r²SCAN+SOC run on tetragonal NbRh₂Al₃ [#123], Zn substitutional on Al (8-fold site), 1/12 substitution (remark: doubtful: it includes the strain energy of another functional's geometry) finished: substitution energy = 1.0 eV
HSE03 run on orthorhombic YNiGe₂(001) [#63], 6.2-Å-thick slab finished: work function = 4.2 eV
PBEsol+DMFT run on Cr2Pd3Pt3 [Fmmm] finished: largest lasting moment of a d shell in the paramagnet = 3.645 μB, largest instantaneous moment of a d shell = 3.861 μB
HISS run on monoclinic Hf₄S₂Se₅Te [#6] finished: calculated widest gap near the Fermi level = 0.725 eV, calculated gap between filled and empty levels = 0.725 eV
HSE06 run on tetragonal tribarium silicate [#140], Lu substitutional on Ba (8-fold site), 1/12 substitution finished: calculated widest gap near the Fermi level = 3.101 eV, calculated gap between filled and empty levels = 1.154 eV, net spin moment of the cell = 1 μB, largest spin moment on one atom = 0.247 μB
HSE06 run on tetragonal K₂HgSnSe₄(100) [#121], 12.0-Å-thick slab finished: surface energy = 0.2 J/m2
optB88-vdW run on monoclinic Y₃Zn₂Si₄(010) [#12], 8.1-Å-thick slab finished: density of states within about 0.2 eV of the Fermi level = 0.450 states/eV per atom
HSE06+D3(BJ) run on tetragonal Ta₃S₂ [#139] finished: density of states within about 0.4 eV of the Fermi level = 0.368 states/eV per atom